Mg32 Nb15 O72 Ta1 in #143; r2SCAN meta-GGA; cell volume per atom 10.8 Å³ per atom